Q: What does r2SCAN meta-GGA give for monoclinic CeNd2PmN4 (space group P2/m, no. 10)?
A: The atomic moment of Ce leaving out the 4f moments on Nd and Pm is 0.41 Bohr magnetons.